Computed values

MgCd4Se3Te2 [R3m] by MACE-MPA-0+D3(BJ) (machine-learned potential) => heat of formation -0.6 eV/atom
Th2SiGe, (010) film, about 12 Å thick (on the ordered crystal's own axes) by r²SCAN => work function 3.3 eV